Simulation summary

DFT-LDA predicts that $\mathrm{Va_{Si}}^{0}$ (site 1 of 5) in SnSi$_5$CGe$_5$ [Pmm2, orthorhombic] (48-atom cell, from the pure elements) (remark: doubtful: it includes the strain energy of another functional's geometry) has an E$_{form}$ of 2.36 eV.